We ran PBEsol+D3(BJ) on a sheet of Ga8Se5S3 and found that its average electron effective mass is 0.19 m0.

When ScAl2InO6 [Cm] is calculated with DFT-r2SCAN, the average electron effective mass is 0.48 m0.

When Mg3ZnGe4O12 [C2] is calculated with DFT-PBEsol, the average electron effective mass is 0.33 m0.

When monoclinic GaIn5Se4Te2 [Cm, No. 8] is calculated with r2SCAN+rVV10, the average electron effective mass is 0.09 m0.